Computed values

Crystal & Space group & Case & Method & Result & lab value \\
\hline
Al2MoO5 & No. 194 & - & r²SCAN & density 4.13 g/cm³; energy above competing phases 181 meV/atom; cohesive energy 6.06 eV/atom & - \\
VMoO5 & No. 85 & - & r²SCAN & density 4.00 g/cm³; energy above competing phases 2 meV/atom; cohesive energy 5.82 eV/atom & - \\
AlHTe & No. 58 & - & r2SCAN+rVV10 & density 3.78 g/cm³; energy above competing phases 34 meV/atom; cohesive energy 3.16 eV/atom & - \\
AgCu2PO4 & No. 63 & - & r2SCAN+rVV10 & density 6.05 g/cm³; energy above competing phases 68 meV/atom; cohesive energy 4.61 eV/atom & - \\
Ti2VO6 & No. 9 & - & r2SCAN+U & density 4.34 g/cm³; energy above competing phases 14 meV/atom & - \\
AgNbO3 & Fd-3m & - & r²SCAN & density 5.85 g/cm³; cohesive energy 5.57 eV/atom & AgNbO3 (perovskite type): density = 6.782 g/cm³ (X-ray cell volume) \\
Ni2HfO5 & No. 63 & - & r2SCAN+U & density 6.79 g/cm³; energy above competing phases 185 meV/atom; states at Fermi level 0.29 per eV per atom & - \\
YMo5 & P21/c & - & r²SCAN & density 8.67 g/cm³ & - \\
Au3IrOF4 & P1 & - & r2SCAN+rVV10 & density 11.61 g/cm³; energy above competing phases 29 meV/atom; cohesive energy 3.78 eV/atom; states at Fermi level 0.25 per eV per atom & - \\
Zr8N9 & No. 63 & - & r²SCAN & density 6.87 g/cm³; cohesive energy 7.10 eV/atom; states at Fermi level 0.202 per eV per atom & - \\
ScB3O6 & No. 194 & - & r2SCAN+U & density 2.10 g/cm³ & - \\
W3O5 & No. 62 & - & r²SCAN & density 10.20 g/cm³; energy above competing phases 91 meV/atom; cohesive energy 6.64 eV/atom & - \\
Ag2Be2SnS5 & No. 4 & - & r2SCAN+rVV10 & density 4.39 g/cm³; energy above competing phases 62 meV/atom & - \\
MgWAg2 & No. 129 & - & r²SCAN & density 10.19 g/cm³; energy above competing phases 55 meV/atom; cohesive energy 3.92 eV/atom; states at Fermi level 0.31 per eV per atom & - \\
BaSi2 & No. 212 & - & r2SCAN+rVV10 & density 4.25 g/cm³; energy above competing phases -17 meV/atom; cohesive energy 4.42 eV/atom & BaSi2 (orthorhombic BaSi2 type, Pnma): density = 3.68 g/cm³ \\
Ti2TaC & No. 12 & - & r²SCAN & density 8.18 g/cm³; energy above competing phases 80 meV/atom; cohesive energy 6.72 eV/atom; states at Fermi level 0.79 per eV per atom & - \\
Zr2CuSi & No. 119 & - & r²SCAN & density 6.37 g/cm³; energy above competing phases 37 meV/atom; cohesive energy 5.60 eV/atom; states at Fermi level 0.62 per eV per atom & - \\
VCrAl4 & P6422 & no spin & r²SCAN & density 4.08 g/cm³; cohesive energy 3.73 eV/atom; states at Fermi level 1.044 per eV per atom & - \\
Cu3AgPO2 & No. 38 & - & r2SCAN+rVV10 & density 6.84 g/cm³; energy above competing phases 308 meV/atom; cohesive energy 4.11 eV/atom; states at Fermi level 0.22 per eV per atom & - \\
TcAg2Zn & P-3m1 & - & r²SCAN & density 10.11 g/cm³; energy above competing phases 126 meV/atom; cohesive energy 3.30 eV/atom; states at Fermi level 0.47 per eV per atom & - \\
YBiIrSe5 & No. 31 & - & r2SCAN+rVV10 & density 7.39 g/cm³; energy above competing phases 106 meV/atom; cohesive energy 4.37 eV/atom; states at Fermi level 0.18 per eV per atom & - \\
NiNb3N4 & No. 71 & - & r²SCAN & density 7.34 g/cm³; cohesive energy 6.40 eV/atom; states at Fermi level 0.192 per eV per atom & - \\
V3PdSb3 & No. 143 & - & r2SCAN+rVV10 & density 7.62 g/cm³; energy above competing phases 89 meV/atom; cohesive energy 4.19 eV/atom; states at Fermi level 0.51 per eV per atom & - \\
RhVO4 & No. 109 & - & r²SCAN & density 5.96 g/cm³; energy above competing phases 24 meV/atom; cohesive energy 5.41 eV/atom & - \\